{"formula": "ordered Hf0.5Zr0.5Ta0.5Nb0.5O4", "sg": "Cmm2", "case": "+3% uniaxial strain parallel to [100]", "xc": "r2SCAN", "calculated band gap [eV]": 0.00}